formula  space group  theory  threshold energy for direct absorption of 1 per micrometer [eV]  calculated absorption threshold measured from the band-gap energy [eV]  threshold energy for direct absorption of 10 per micrometer [eV]  linear absorption coefficient (direct transitions, 589 nm) [per μm]  limiting efficiency of a 0.5-micrometre-thick solar cell based on the direct absorption spectrum [%]
orthorhombic Al2GeO4F2  Pnma, no. 62  r²SCAN shifted to the HSE06 gap  6.96  0.49  7.65  0.00  0.0